Simulation summary

Zr3TiVAg in No. 139
functional: AM05
remark: doubtful: it includes the strain energy of another functional's geometry
formation energy referenced to the P4/mmm phases of Zr3Ti2Ag and Zr3V2Ag: 19.14 meV per atom